r2SCAN+rVV10 run on YbBr2 (space group Pbca, No. 61) finished: vibrational free energy at 50 K = 16 meV/atom, vibrational free energy at 100 K = 8 meV/atom, vibrational free energy at 200 K = -23 meV/atom, vibrational free energy at 298 K = -66 meV/atom, vibrational free energy at 600 K = -243 meV/atom, vibrational free energy at 1000 K = -537 meV/atom
r2SCAN with spin–orbit coupling run on Ba2SnSbAs (space group P2_1/m, No. 11) (remark: The undoped crystal's own electrons and holes change the coefficient by 10 μV/K or more up to 10¹⁹ per cm³ at 300 K, up to 10²⁰ at 600 K and up to 10²⁰ at 900 K, and the second set's often at heavier doping and lower temperature too. Those values, of which some even have their sign reversed, hang on the gap, and on giving electrons and holes the same relaxation time. r2SCAN usually makes a gap too narrow. HSE06 gives these bands a gap of 0.28 eV) finished: intrinsic S(300 K) along the σ_max axis = -181 uV/K, intrinsic S(600 K) along the σ_max axis = -140 uV/K, intrinsic S(900 K) along the σ_max axis = -135 uV/K, intrinsic S at room temperature along the principal axis with the second-largest σ = -82 uV/K, intrinsic S at T = 600 K along the principal axis with the second-largest σ = -58 uV/K, intrinsic S at T = 900 K along the principal axis with the second-largest σ = -39 uV/K
r2SCAN with spin–orbit coupling run on CaSn2O5 (space group Cmcm, No. 63), valence-band holes finished: thermoelectric power (TEP) at 600 K with doping of 1e+18 per cubic centimetre = 799 uV/K, thermoelectric power (TEP) at 600 K with doping of 1e+19 per cubic centimetre = 601 uV/K, thermoelectric power (TEP) at 600 K with doping of 1e+20 per cubic centimetre = 402 uV/K, thermoelectric power (TEP) at 600 K with doping of 1e+21 per cubic centimetre = 204 uV/K
r2SCAN with spin–orbit coupling run on VFe4AlSi2 (space group R-3m), electrons (remark: The undoped crystal's own electrons and holes change the coefficient by 10 μV/K or more up to 10¹⁹ per cm³ at 600 K and up to 10²⁰ at 900 K, and the second set's often at heavier doping and lower temperature too. Those values, of which some even have their sign reversed, hang on the gap, and on giving electrons and holes the same relaxation time) finished: thermoelectric power (TEP) at 600 K with doping of 1e+18 per cubic centimetre = 224 uV/K, thermoelectric power (TEP) at 600 K with doping of 1e+19 per cubic centimetre = -607 uV/K, thermoelectric power (TEP) at 600 K with doping of 1e+20 per cubic centimetre = -496 uV/K, thermoelectric power (TEP) at 600 K with doping of 1e+21 per cubic centimetre = -300 uV/K